1. Ca₃P₄ [Fdd2]: GGA-PBEsol calculated smallest direct gap 0.961 eV
2. cubic SrTiO3 [Pm-3m], -1% uniaxial strain along [110]: HSEsol calculated smallest direct gap 3.593 eV; vs expt.: unstrained SrTiO3 (Pm-3m): smallest direct gap 3.74 eV (photoelectrolysis quantum efficiency)